Simulation summary

crystal	space group	functional	formation energy [eV per atom]
monoclinic titanium tin oxide (Ti3SnO8)	#3	r²SCAN+U	-2.95